{"compound": "murdochite-type MnNi6O8(311) slab", "method": "the study of adsorption in HSE06 (starting from r2SCAN's structures)", "OH adsorption energy (HSE06) [eV]": -0.32}
{"compound": "Ga4Ba3O9(100) slab", "space_group": "P-1", "method": "the study of adsorption in HSE06 (starting from r2SCAN's structures)", "OH adsorption energy (HSE06) [eV]": 1.24}
{"compound": "Bi2O2(TeO3)", "space_group": "Aem2", "system": "(100) surface", "method": "the study of adsorption in HSE06 (starting from r2SCAN's structures)", "OH adsorption energy (HSE06) [eV]": 2.13}
{"compound": "Zr2SiAs3(001) slab", "space_group": "P-4m2", "method": "the study of adsorption in HSE06 (starting from r2SCAN's structures)", "OH adsorption energy (HSE06) [eV]": 0.22}
{"compound": "GaScO3(100) slab", "space_group": "C2/m", "system": "slab: large", "method": "the study of adsorption in HSE06 (starting from r2SCAN's structures)", "OH adsorption energy (HSE06) [eV]": 2.29}
{"compound": "BiNi2Y2(010) slab", "space_group": "Cmmm", "method": "the study of adsorption in HSE06 (starting from r2SCAN's structures)", "OH adsorption energy (HSE06) [eV]": -1.37, "HSE06 adsorption energy of Cl [eV]": -1.79, "HSE06 adsorption energy of Cl relative to that of OH [eV]": -0.419}
{"compound": "2H-CuYO2(10-10) slab", "method": "the study of adsorption in HSE06 (starting from r2SCAN's structures)", "OH adsorption energy (HSE06) [eV]": 0.52}
{"compound": "NiMg11Y(010) slab", "space_group": "C2/m", "method": "the study of adsorption in HSE06 (starting from r2SCAN's structures)", "OH adsorption energy (HSE06) [eV]": -1.63, "HSE06 adsorption energy of Cl [eV]": -2.15, "HSE06 adsorption energy of Cl relative to that of OH [eV]": -0.527}
{"compound": "Zn3As2O8(011) slab", "space_group": "P2_1/c", "method": "the study of adsorption in HSE06 (starting from r2SCAN's structures)", "OH adsorption energy (HSE06) [eV]": 2.09}
{"compound": "VBa3O5(101) slab", "space_group": "I4/mcm", "method": "the study of adsorption in HSE06 (starting from r2SCAN's structures)", "OH adsorption energy (HSE06) [eV]": -1.87}
{"compound": "La2O2(O2)", "space_group": "C2/m", "system": "(11-1) surface", "method": "the study of adsorption in HSE06 (starting from r2SCAN's structures)", "OH adsorption energy (HSE06) [eV]": 1.45}
{"compound": "ZnSn(BO3)2", "space_group": "R-3", "system": "(0001) surface", "method": "the study of adsorption in HSE06 (starting from r2SCAN's structures)", "remark": "at this coverage", "OH adsorption energy (HSE06) [eV]": 2.30}
{"compound": "TaPrO4(100) slab", "space_group": "I4_1/amd", "method": "the study of adsorption in HSE06 (starting from r2SCAN's structures)", "OH adsorption energy (HSE06) [eV]": 2.16}
{"compound": "In2Si2O7(110) slab", "space_group": "C2/m", "method": "the study of adsorption in HSE06 (starting from r2SCAN's structures)", "OH adsorption energy (HSE06) [eV]": 2.21}